DFT results

Task: estimate the DFT-r2SCAN result for cubic rocksalt (B1) AlN with magnesium and hafnium substituting 16.7% and 16.7% of the cations, respectively (stress-free, one quasi-random Al32Mg8Hf8N48 cell) (remark: not checked against measurements).
Answer: unit-cell parameter a 4.201 angstrom

Task: estimate the r2SCAN+rVV10 result for the reaction SiHCl3(g) → SiHCl2* + Cl* (dissociative adsorption) at the two atoms of one dimer (bare Si and bare Si) on H-covered silicon (001) surface with 2×1 periodicity, apart from the reaction site, containing one subsurface Sb atom just under the reaction site (2.36 nm² cell).
Answer: bond distance of the new Si-Si bond in the product state 2.32 angstrom and product-state bond length of the newly formed Cl–Si bond 2.08 angstrom

Q: What does HSE06 on r2SCAN geometries give for an O atom (bonded to 1 In, 2 Ga and 1 Zn; 3.71 Å from the defect) at interstitial H (charge -1; as a hydroxyl; nearest metals In at 2.6 Å, In at 2.7 Å, In at 2.9 Å, Ga at 3.1 Å and In at 3.3 Å) in amorphous InGaZnO4 of low density (5.53 g/cm³) (remark: such values missed their lab check; a learned potential made the glass; metals trap two of the electrons, and in HSE06 such forms are almost never as stable as charge +1)?
A: The C_Q(¹⁷O) is -3.16 MHz.

Task: estimate the transition-state theory on optB88-vdW//r2SCAN+rVV10 result for bis(cyclopentadienyl)ruthenium adsorbed on methylated amorphous SiO2 (a model of SiOCH), with 2.8 Si-CH3 and 1.4 OH per nm² (1.45 nm² cell) (remark: not checked against measurements; one patch of a glass that a learned potential made; the slab may have a lower form).
Answer: molecular desorption activation energy from the local Arrhenius slope at 250 °C 0.77 eV, log10 k$_{des}$ (k$_{des}$ in s⁻¹) for desorption of the intact molecule at 150 °C 7.3, log10 k$_{des}$ (k$_{des}$ in s⁻¹) for desorption of the intact molecule at 250 °C 9.1, log10 k$_{des}$ (k$_{des}$ in s⁻¹) for desorption of the intact molecule at 350 °C 10.3 and log10 k$_{des}$ (k$_{des}$ in s⁻¹) for desorption of the intact molecule at 450 °C 11.1

Q: What does PBEsol ΔSCF on r2SCAN+rVV10 geometries give for a C atom (bonded to 2 H, C and Ga, and to Hf of the surface) of intact adsorbed GaEt3 on clean (-111) face of HfO$_{2}$ in the monoclinic phase (coverage 0.76 per nm²) (remark: not checked against measurements)?
A: The core-level C 1s binding-energy shift (relative to C bonded to 2 H, C and Ga in gaseous GaEt3) is -0.75 eV.

Q: What does r2SCAN+rVV10 give for the reaction Si-O + H2O → Si-OH + H-O of one molecule with one Si-O bond in methyl-terminated OSG (SiCOH) with Me/Si = 1.0 (Si$_{22}$C$_{22}$O$_{33}$H$_{66}$ cell) (at one 1.63 Å bond picked as typical, with the attacked Si bonded to 3 O and 1 C, and the leaving O to 2 Si at an angle of 148° to the bond, with the molecule beside it, before it reacts) (remark: the glass is a bond-switching model)?
A: The net Bader charge of the silicon atom under attack is 3.15 e, the net Bader charge on the departing O is -1.65 e, the QTAIM charge of the molecule's O atom is -1.26 e and the net atomic charge of the transferred H from Bader analysis is 0.60 e.

Q: What does RPBE//rev-vdW-DF2 give for a cod adlayer on Ir(211) (1.82 nm² cell, cod: 1,5-cyclooctadiene) (remark: not checked against measurements; a forced packing, past saturation)?
A: The mean energy of adsorption per adsorbed species at 3.8 nm⁻² (more negative = stronger binding, zero = unbound) is 0.63 eV.

Task: estimate the DFT-r2SCAN result for B at the coincidence boundary between Ru (0001) and 3C-SiC (111) terminated by Si (one solute atom per 0.76 nm², matched at 4:3 surface cells, rotated by 30°, SiC strained by 1.4% and 1.4%) (remark: not checked against measurements; an idealized interface, with no sites tried inside the SiC).
Answer: energy change on moving the solute from an interstitial site in bulk Ru to the most stable segregation site -1.45 eV